Calculations on CsRbAgInBr6 in F-43m with PBEsol yield a mass density of 4.739 g/cm3, a ⟨dNN⟩ of 2.928 angstrom, a lattice parameter a of 10.89 angstrom, an average bond length from Cs to its 12 closest atoms of 3.849 angstrom and an average bond length from Rb to its 12 closest atoms of 3.849 angstrom. Calculations on a neutral Zr vacancy in ZrTiPt2Si4 in Pm (32-atom cell) with PBE yield an average displacement of first-nearest-neighbor atoms away from the defect site of -0.158 angstrom and a maximum host-atom displacement Δr_max of 0.551 angstrom. With SCAN, we obtain for neutral S_Se in a sheet of GeSSe (36-atom supercell) (remark: doubtful) a conduction band minimum below the vacuum level of 6.06 eV. Calculations on InSn3 in Fm-3m with r2SCAN (remark: doubtful) yield a N(E) within ~0.4 eV of EF of 0.559 states/eV per atom. Calculations on the (11-20) surface of Au6Cu in R-3m (d_slab = 4.4 Å) with PBE yield a surface energy σ of 0.99 J/m². Calculations on BaPbSSe in R3m with SevenNet-0 (machine-learned potential) yield an elastic modulus C44 of 21.04 GPa. With PBEsol, we obtain for the (11-20) surface of CdHgBe2S4 in P3m1 (d_slab = 7.5 Å) a conduction band minimum below the vacuum level of 4.03 eV. Calculations on a sheet of HgPSe3 in C2/c (1-layer) with r²SCAN+rVV10 (remark: doubtful: it includes the strain energy of another functional's geometry) yield an enthalpy of formation of -0.12 eV/atom.